Computed values

Q: What does HISS give for a three-Si-backbonded C dangling bond plus CH3 near the interface between SiO2 and the polar faces of 4H-SiC (0.9 Å from the SiO2/4H-SiC(000-1) C-face interface (interface 2), on the 4H-SiC side) (remark: one site in one model; shallow levels aren't counted; a lower structure may be missing; its depth differs with its charge)?
A: The stable charge state q for all Fermi levels in the 4H-SiC gap is 0.00 e.